Calculated properties

β-gallia [C2/m, no. 12], Ti(Ga)–H(i) pair, charge +1, at a 6-fold site of Ga, C1 symmetry, local vibrational mode: the 2nd highest of 2, a bend or wag of H across its bond to O by PBEsol at r2SCAN's lattice => harmonic vibrational frequency 1157 1/cm
the gas-phase protolysis Sn(CH3O)3(CH3) + CH3OH → Sn(CH3O)4 + CH4 by PW6B95-D3(BJ)//ωB97X-D3(BJ) => H(products) − H(reactants) at 298 K -21.5 kJ/mol
hydroxylated α-Al2O3(0001), with 15.3 bridging OH per nm², band of the symmetric C-H stretch of CH3 bonded to Si (2 modes per cell) at the reacting site after the step O-H* + O-SiMe2(NMe2)* → (O)2SiMe2* + HNMe2 (earlier: SiMe2(NMe2)2 binds at O-H and loses NMe2 as HNMe2), 1.4 nm² cell by r2SCAN+rVV10 (remark: not checked against measurements; the product may have lower forms) => IIR per cell (E ⊥ surface) 18 km/mol
a-InZnO (In:Zn = 1:5), H atom (of a hydroxyl; nearest O at 0.979 and 2.02 Å; its O has Zn at 2.04 Å (which has 4 O), Zn at 2.05 Å (4 O), In at 2.14 Å (5 O)) at interstitial H (charge +1; as a hydroxyl; nearest metals In at 2.5 Å, Zn at 2.5 Å, Zn at 2.6 Å, Zn at 2.8 Å and Zn at 2.8 Å) by r2SCAN (remark: such values missed their lab check, which had only other elements; a learned potential made the glass; includes a lasting rearrangement of the glass) => NQCC C_Q for ²H 0.252 MHz, electric-field-gradient (EFG) asymmetry η 0.06
hexagonal boron nitride, Be(B)–V(N) pair, at the measured lattice, charge -1, spin 1/2, about C2v symmetry, nucleus: N with 3 B at 1.46 to 1.52 Å, 1.52 Å from the atom with the most spin, mean of 2 alike by HSE06 => ¹⁴N Fermi contact hyperfine constant -2.57 MHz, dipolar hyperfine coupling T of ¹⁴N (A∥ = A_iso + 2T) 0.61 MHz, e²Qq/h (¹⁴N) 1.07 MHz, EFG asymmetry (Vxx − Vyy)/Vzz 0.10, local spin population from Voronoi analysis 0.010 electrons, integrated s spin density inside the atomic PAW sphere -0.001 electrons
amorphous mixed oxide of indium, gallium and zinc in the atomic proportions 4:1:1, In atom (bonded to 5 O; to 4 O without the defect; 3.97 Å from the defect) at an O vacancy with one H 2.5 Å away (charge -1; as H on metal; the missing O was bonded to 4 In; the metals nearest to the vacant site are In at 1.9 Å, In at 2.0 Å, In at 2.0 Å, In at 2.4 Å and In at 3.7 Å) by r2SCAN (remark: not checked against measurements; a learned potential made the glass; the structure isn't a minimum in HSE06; it may ionize in a larger cell; metals trap two of the electrons, and in HSE06 such forms are almost never as stable as charge +1; includes a lasting rearrangement of the glass; without the cell's charged background, about 0.2 eV higher per unit of positive charge; with the core hole its sign may differ) => initial-state In 1s core-level binding energy shift relative to the In average in the defect-free film 0.04 eV, initial-state In 1s core-level binding energy shift relative to the same atom in the defect-free structure 0.08 eV
α-cristobalite SiO2(101) slab bearing 4.9 single silanols (≡Si-OH) per square nanometer of surface, band of the symmetric Si-C stretch of CH3 bonded to Si (mixed with the symmetric Si-O stretch of O bonded to two Si; one mode per cell) at the reacting site before the step O-SiMe3* + SiH(NMe2)3 → O-SiH(NMe2)2* + SiMe3(NMe2) (earlier: SiMe3(NMe2) binds at O-H and loses NMe2 as HNMe2), 1.6 nm² cell by r2SCAN+rVV10 => mean internuclear distance r of the bonds taking part in the stretch 1.860 Å, longitudinal interatomic force constant (Cartesian IFC) of the bond 15.3 eV/Å²
HfZrO4 (hafnium zirconate) [Pc, no. 7], W(Hf), polar orthorhombic phase, Hf and Zr in alternate (001) planes, charge -1, spin 3/2, about C1 symmetry, nucleus: Zr with 7 O at 2.05 to 2.29 Å, 3.42 Å from the atom with the most spin by HSE06 (remark: hardly checked against measurements for such a metal; the isotropic part lacks core polarization) => axial hyperfine parameter b of ⁹¹Zr (defined by A∥ = a + 2b) -0.28 MHz
InGaZnO4 in a low-density amorphous state at 5.53 g/cm³, metal atom (of those within 4 Å) whose 1s level changes most at interstitial H (charge +1) by LAK on r2SCAN geometries (remark: such values missed their lab check, which had only other elements; a learned potential made the glass; some sites include a lasting rearrangement of the glass) => average magnitude of C_Q = e²qQ/h for ¹¹⁵In over 12 sites where the species is In 246 MHz, unsigned quadrupolar coupling C_Q of the ¹¹⁵In nucleus, lowest value among 12 sites where the species is In 159 MHz, max abs(C_Q) for ¹¹⁵In over 12 sites where that atom is In 326 MHz, 1σ scatter of absolute ¹¹⁵In C_Q values over 12 sites occupied by In 47 MHz, mean absolute nuclear quadrupole coupling constant C_Q of indium-115 across the 8 sites with 5 bonded oxygen neighbours 260 MHz
(111) surface of iridium with 25% of its fcc hollows occupied by oxygen in a 2×2 superstructure, Cl atom (in Cl4Mo; bonded to Mo, and to Ir of the surface; Cl-Mo 2.81 Å, Cl-surface Ir 2.40 Å) of reacted MoCl5 (split into Cl4Mo (on Ir and O) and Cl (on Ir)), coverage 0.98 per nm² by RPBE ΔSCF on r2SCAN+rVV10 geometries (remark: its lab check passed, but had no case like this; other products may be lower) => Cl 2p3/2 binding energy (referenced to the Fermi level, calibrated to one measured line) 197.60 eV
Si on Ga's site with added H near the interface of Al2O3 on GaN(0001), 0.9 Å into the GaN from interface 1, the Ga face, (0001), of GaN against Al2O3 by r2SCAN (remark: one site in one model; the passivant doesn't stay bonded at the defect; not checked against measurements) => final-minus-initial energy of the passivation reaction, exchanging atoms with molecular H2, at EF = Ev + Eg/2 of GaN 0.14 eV
surface reaction SiF4* → SiF3* + F* on CsCl-type RuSi (110), Ru/Si-terminated, carrying 12.3 F per nm² beforehand, 0.97 nm² cell by optB88-vdW//rev-vdW-DF2 (remark: the same calculation in rev-vdW-DF2 missed its lab check on clean surfaces' barriers; the surface itself rearranges; the layer rearranges into a lower form than its reference; an adsorbed state may be short-lived; the layer has a lower arrangement that the search missed; counts from the reactant's rearranged layer; may include a further rebuilding of the surface) => activation barrier relative to the adsorbed reactant 2.25 eV
(2×1)-reconstructed Si(100) surface with each dimer atom capped by a single F, etch step (*Si)2(*SiF)SiF + CF3(g) → (*Si)2SiF(CF3) + *SiF• (CF3• breaking the Si-Si dimer bond), 1.18 nm² cell by r2SCAN+rVV10 => Δμz per cell (TS − initial surface, z pointing out of the surface) 0.13 e Å, Hirshfeld charge of the reacting C in the TS 0.25 e, dipole change Δμ per cell along the outward surface normal (adsorbed-product state minus starting surface) -0.01 e Å
Co(tmeda)Cl2* + SiI3* → Co(tmeda)Cl* + SiClI3* on CoSi2(111) (Si-terminated), tmeda: tetramethylethylenediamine by harmonic transition-state theory on r2SCAN+rVV10//rev-vdW-DF2 (remark: the same calculation in rev-vdW-DF2 missed its lab check on barriers; close to its periodic image, so may depend on the cell's size; the path may rise further; the barrier may be far too high, as the path may not begin at the reactant's lowest pose; only an estimate, as no saddle converged) => log10 k_fwd (s⁻¹ per site, unit coverages) at 200 °C -8.7, log10 k_fwd (s⁻¹ per site, unit coverages) at 300 °C -5.0, log10 k_fwd (s⁻¹ per site, unit coverages) at 400 °C -2.4
(10-10) surface of AlN with one NH2 group bonded to each outermost aluminum and one hydrogen atom to each outermost nitrogen, band of the antisymmetric N-H stretch of NH2 bonded to Hf (2 modes per cell) at the reacting site after the step N-H* + N-Hf(NH2)3* → (N)2Hf(NH2)2* + NH3 (earlier: HfCl4 binds at N-H and loses Cl as HCl, then NH3 replaces the grafted group's Cl with NH2, releasing HCl (three times)), 0.9 nm² cell by r2SCAN+rVV10 (remark: not checked against measurements; the product may have lower forms) => IIR per cell (E ⊥ surface) 5.0 km/mol
HfO2 [Pca21], W on Hf's site, charge -2, spin 1, about C1 symmetry, nucleus: Hf with 7 O at 2.04 to 2.30 Å and 1 W at 2.88 Å, 2.88 Å from the atom with the most spin by HSE06 (remark: hardly checked against measurements for such a metal; this charge is never the stable one; the electron may be partly the host's own; the isotropic part lacks core polarization) => isotropic hyperfine coupling constant of ¹⁷⁷Hf -9.38 MHz, ¹⁷⁷Hf dipolar HFC A_dip (A∥ = A_iso + 2A_dip) -0.94 MHz
one Ti atom on free-standing pristine monolayer 1H-WSe2, at 4% biaxial tension by RPBE on r2SCAN+rVV10 geometries (remark: not checked against measurements; may not be converged; assumes that the spin changes freely; at its deepest site the atom has taken the place of one W, which it pushed off) => through-sheet diffusion barrier from the deepest site 1.93 eV
IrSi (iridium monosilicide) [Pnma, no. 62], migration of the I interstitial, at rest I takes a site of Si and pushes that atom out, in the slowest direction, along [100] by RPBE + harmonic transition-state theory on rescaled r2SCAN geometries and vibrations (remark: not checked against measurements; the lowest interstitial has a host atom off its site, which may take a high barrier to reach; the small cell strains the interstitial, raising its energy; the small cell strains the saddle, raising its energy; one saddle of the network is mostly a move of host atoms, with an assumed prefactor; a lower path may have been missed; most of the impurity would be trapped at vacancies, so a measured diffusivity would be lower; reaching this path from the most stable site may cost more) => common logarithm of the diffusion constant in m² s⁻¹ at 100 °C -42.8, common logarithm of the diffusion constant in m² s⁻¹ at 400 °C -26.7, common logarithm of the diffusion constant in m² s⁻¹ at 800 °C -19.4, apparent activation energy of the diffusion coefficient at 400 °C 2.66 eV, log₁₀ of the diffusivity prefactor in m²/s at 400 °C -6.7
bare In0.5Ga0.5As(110) surface, O atom (bonded to 2 O) of intact adsorbed O3, coverage 0.69 per nm² by HSE06 ΔSCF on r2SCAN+rVV10 geometries (remark: not checked against measurements; the alloy is an ordered stand-in; at best metastable, as a reacted form is lower; less sure, as electrons probably drifted into a level that the hole pulls down) => ΔBE(O 1s) relative to the O atom bonded to 2 O atoms in O3(g) -9.35 eV
CdTe (cadmium(II) telluride), Ge(Cd), net spin 1 μB at charge +1 and 0 μB at charge 0 by r2SCAN => mass-weighted displacement ΔQ between charge states +1 and 0 3.58 amu^½ Å, peak atomic displacement for the +1/0 charge-state pair 0.12 Å
GaAl3P4 [P-43m, no. 215], O(P), an ordered alloy by HSE06 => r_min(O–Al), charge state q = +1 1.93 Å, off-center distance of the O dopant, charge state +1 0.51 Å, r_min(O–Al), charge state q = 0 1.90 Å, off-center distance of the O dopant, charge state 0 0.65 Å, r_min(O–Al), charge state q = -1 1.85 Å, off-center distance of the O dopant, charge state -1 0.85 Å
ZnTe (zinc telluride), Al(Zn)–H(i) pair, in its lowest form at each charge by r2SCAN (remark: not checked against measurements) => defect relaxation volume for q = 0 4.9 Å³, slope of the defect formation energy versus biaxial strain in the (001) plane (tensile positive) for charge state 0 -14 meV/%, strain derivative of the defect formation energy for uniaxial stress along [110] (tensile strain positive), charge state 0, minimum over defect orientations -13 meV/%, strain derivative of the defect formation energy for uniaxial stress along [110] (tensile strain positive), charge state 0, maximum over defect orientations 0 meV/%
CoAl (cobalt monoaluminide) [Pm-3m, no. 221], V_Al–P complex, P next to 8 Co and 6 Al, including the vacancy's formation, P taken from P2 gas, removed Al referred to the pure element by PBEsol on rescaled r2SCAN geometries (remark: not checked against measurements; run without spin, though r2SCAN would give the crystal moments) => energy of solution ΔE_sol (ZPE not included) -0.63 eV, solution energy including r2SCAN zero-point energy -0.60 eV
ScAl [Pm-3m, no. 221], Cu impurity, rich limits set by the pure elements or spontaneous vacancies, ignoring other compounds by optB86b-vdW on r2SCAN geometries (remark: the same calculation in r2SCAN missed its lab check; may not be converged with the cell's size; this route is in doubt) => equilibrium activation energy for diffusion by the Sc vacancy mechanism, relative to its most stable site (Sc-rich limit) 4.05 eV, equilibrium activation energy Q for diffusion via Sc vacancies in the Al-rich limit, measured from its lowest-energy site 1.70 eV